Task: estimate the r2SCAN result for a Si dangling bond bonded to two O atoms and one Si atom near the interface between SiO2 and Si(110) (1.4 Å into the amorphous SiO2 from interface 1, total charge 0, reaction: Si• + HCl → Si-Cl + H) (remark: one path at one site in one model; only H's modes are counted, with one too many at the saddle; not checked against measurements).
Answer: zero-point energy correction to the forward activation energy, with hydrogen -0.123 eV, zero-point energy contribution to the forward reaction barrier for deuterium -0.087 eV, ZPE(transition state) − ZPE(final state) for hydrogen 0.036 eV, ZPE correction to the reverse activation energy (D) 0.026 eV, reaction ZPE change, products minus reactants, with ¹H -0.160 eV and zero-point energy correction to the reaction energy, with deuterium -0.113 eV

Task: estimate the r2SCAN result for a regular Si-O bond near the interface of amorphous SiO2 on amorphous InGaZnO4 (model 2) (0.8 Å into the amorphous SiO2 from interface 2, total charge 0, reaction: Si-O + H2 → Si-H + H-O) (remark: one path at one site in one model; more than one step, with one saddle converged; only H's modes are counted, with one too many at the saddle; not checked against measurements).
Answer: zero-point energy correction to the forward activation energy, with hydrogen 0.097 eV, zero-point energy contribution to the forward reaction barrier for deuterium 0.069 eV, ZPE(transition state) − ZPE(final state) for hydrogen -0.046 eV, ZPE correction to the reverse activation energy (D) -0.033 eV, reaction ZPE change, products minus reactants, with ¹H 0.143 eV and zero-point energy correction to the reaction energy, with deuterium 0.101 eV